Ti2NbAl3 (space group Cmmm), neutral antisite Ti on the Nb sublattice, 36-atom cell, chemical potentials of the pure elements | r²SCAN-L (remark: doubtful: it includes the strain energy of another functional's geometry) | E_f -0.11 eV
Zr3NbCu2 (space group P4/mmm), (110) surface, 9.3 Å film | r2SCAN | electron work function 3.87 eV
2H-MoSSe, ultrathin sheet, 2 monolayers | r²SCAN+D3(BJ) | average electron effective mass 0.49 m_e
Co4GaSe8 (space group I-4m2), Te atom occupying a Se lattice site (4-fold site), 1 out of 16 | r2SCAN | near-Fermi-level density of states (DOS, window half-width ≈ 0.4 eV) 0.502 states/eV per atom
Rh5Ge3 (space group Pbam), (100) surface, 5.4 Å thick | PBEsol | calculated band gap E_g 0.00 eV [expt.: bulk Rh5Ge3 (Pbam): band gap 0 eV (a metal, no gap)]
Nb6CuPb (space group Pm-3) | HSE06 | near-Fermi-level density of states (DOS, window half-width ≈ 0.4 eV) 0.937 states/eV per atom | excess enthalpy over a mechanical mixture of Pm-3n Nb3Cu and Pm-3n Nb3Pb 63.08 meV per atom
Al3GaGe4Se4 (space group Pm) | DD-RSH-CAM | calculated band gap E_g 1.55 eV
NbSeTe (space group R3m) | rVV10 | minimum optical phonon frequency ω_min at the Γ point (imaginary modes negative) 103.2 1/cm
RbIO2F2 (space group Pca21), (100) surface, 4.2 Å film | HSE06 | surface formation energy 0.14 J m-2
cation-ordered rock-salt trilithium niobate, Au atom occupying a Nb lattice site, 1 out of 4 | HSE06 | cell parameter a 8.397 Å | ⟨d⟩ from the doped site to its 3 NNs 1.964 Å | change in cell volume per atom 0.305 %
MgSc5Cu3Ni3 (space group Imm2) | PET-OMat-S (machine-learned potential) | bulk modulus B 94 GPa
SrRuGe3 (space group I4mm), (100) surface, 13.3 Å thick | PBEsol | near-Fermi-level density of states (DOS, window half-width ≈ 0.2 eV) 0.581 states/eV per atom
ordered Ta1.5Nb2.5Si3 (space group Amm2) | r2SCAN | volumetric mass density 8.722 g/cm³ | average distance from each atom to its closest neighbor 2.719 Å | cell parameter a 4.796 Å | b lattice parameter 4.796 Å | c lattice constant 19.46 Å | mean nearest-neighbour (NN) distance of niobium for a coordination number of 10 2.783 Å
ZnIn5Te8 (space group C2), neutral F interstitial, 28-atom cell, from the pure elements | BEEF-vdW (remark: doubtful: it includes the strain energy of another functional's geometry) | E_f -3.70 eV
VPt4Pd2 (space group C2/m), neutral Pd-on-Pt antisite (next to 4 Pd, 6 Pt and 2 V), 28-atom cell, from the pure elements | r2SCAN | E_f 0.13 eV
La5Ag4Sn (space group P4/mmm), (110) surface, 10.5 Å thick | HSE06 | electron work function 3.07 eV